Computed values

HfPt2S2Se4 [P3m1], at 0.5 GPa by rev-vdW-DF2 => average volume per atom 21.3 Å³ per atom
ordered Hf1.5Zr1.5N [R32], at 3 GPa by PBEsol => average volume per atom 16.9 Å³ per atom
PbCa3O4 [Pm-3m] by HSE06 => average volume per atom 15.0 Å³ per atom
C6H4F4Br2As2 [P-1] by PET-MAD-S 1.6+D3(BJ) (machine-learned potential) => average volume per atom 16.4 Å³ per atom
Bi2CN2O2 [P-3m1], -2.4% biaxial strain in the (10-10) plane by BEEF-vdW => average volume per atom 15.9 Å³ per atom
MgCd5S3Te3 [P3m1] by PBEsol => average volume per atom 29.1 Å³ per atom
B8N3As4Sb [P3m1] by r2SCAN => average volume per atom 11.4 Å³ per atom
MgFePdPt [Pmma], Pmma order with 75% unlike pairs by r2SCAN => average volume per atom 14.7 Å³ per atom
ordered GeS0.5Se0.5 [R3m] by optPBE-vdW => average volume per atom 25.2 Å³ per atom
K2SiAsP [Ima2], -0.8% uniaxial strain along [001] by HSE06 => average volume per atom 28.5 Å³ per atom
YIrAgAl5 [C2/m], -1% uniaxial strain along [010] by SevenNet-0 (machine-learned potential) => average volume per atom 18.4 Å³ per atom
Ba2CoZnO2S2 [P3m1], +1.2% biaxial strain in the (0001) plane by r2SCAN => average volume per atom 21.4 Å³ per atom
Cd2PbSiBi4 [I-42m] by r2SCAN => average volume per atom 36.7 Å³ per atom
La2MnPd3P4 [P-4m2] by SevenNet-0 (machine-learned potential) (remark: not the ground state) => average volume per atom 18.2 Å³ per atom
ordered Sn0.75Ge0.25Se2 [P-3m1] by rev-vdW-DF2 => average volume per atom 25.4 Å³ per atom
SrCaAg4Ge2S8 [P222] by vdW-DF2 (remark: doubtful: it relaxed to a cell whose proportions differ from the given one's by over 8%) => average volume per atom 25.0 Å³ per atom